First-principles data

Within r2SCAN, a neutral Si-on-Sn antisite in trigonal SnGeSi4 [P-3m1] (36-atom cell) is found to have an average outward movement of the atoms coordinating the defect site of -0.176 Å and a largest displacement magnitude among host-lattice atoms of 0.195 Å.
A neutral missing Ti atom (site 3 of 3) in monoclinic Ti3Ta2Nb2Ru7 [Pm] (28-atom cell) was studied in r2SCAN, where its average outward movement of the atoms coordinating the defect site equals 0.027 Å and its largest displacement magnitude among host-lattice atoms equals 0.197 Å.